Computed values

| formula | symmetry | method | static permittivity |
|---|---|---|---|
| cubic potassium hexafluorosilicate | #225 | PBEsol | 5.9 |
| LuScB2O6 | R-3 | r2SCAN | 12.3 |
| CaGa₂SnO₆ | #148 | r2SCAN | 10.2 |
| BaMgSe₂O₈ | #148 | PBEsol | 9.1 |